Computed values

We ran RPBE on Sb diffusion along the symmetric tilt grain boundary of hcp Ru with boundary plane (10-11) and tilt axis [1-210] (remark: the same calculation in r2SCAN missed its lab check) and found that its activation energy for migration of the Sb–vacancy pair on Ru sites along [1-210] is 1.98 eV and its activation energy for migration of the Sb–vacancy pair on Ru sites along [10-1-2] is 2.61 eV.